Crystal; System; Theory; Remark; Result
low-density amorphous InGaZnO4 (5.24 g/cm³); O atom (bonded to 2 In, 1 Ga and 1 Zn at 1.93 to 2.22 Å), defect-free, quenched sample 5; r2SCAN; "such values missed their lab check; a learned potential made the glass"; "C_Q(¹⁷O) 2.89 MHz; EFG asymmetry parameter η 0.88"
amorphous In-Ga-Zn oxide (In:Ga:Zn = 5:1:3); "O atom (bonded to 1 In, 1 Ga and 2 Zn; 3.10 Å from the defect) at an O vacancy holding two H (charge 0; as two H on metals; the missing O was bonded to 3 In and 1 Ga; nearest metals Ga at 1.9 Å, In at 2.3 Å, In at 2.3 Å, In at 2.4 Å and In at 3.5 Å)"; r2SCAN; "such values missed their lab check; a learned potential made the glass"; "C_Q(¹⁷O) 2.52 MHz; EFG asymmetry parameter η 0.08"
amorphous In-Ga-Zn-O (In:Ga:Zn = 2:1:2); O atom (bonded to 1 In, 1 Ga and 2 Zn at 1.87 to 2.23 Å), defect-free, quenched sample 4; LAK on r2SCAN geometries; "such values missed their lab check; a learned potential made the glass; the sign means little, as η is near 1"; C_Q(¹⁷O) -1.41 MHz
amorphous Ga2O3; "O atom (bonded to 3 Ga; 3.70 Å from the defect) at interstitial H (charge -1; as a hydroxyl; nearest metals Ga at 2.6 Å, Ga at 2.6 Å, Ga at 2.8 Å, Ga at 2.9 Å and Ga at 3.1 Å)"; HSE06 on r2SCAN geometries; "such values missed their lab check; a learned potential made the glass; metals trap two of the electrons, and in HSE06 such forms are almost never as stable as charge +1; includes a lasting rearrangement of the glass"; C_Q(¹⁷O) 5.78 MHz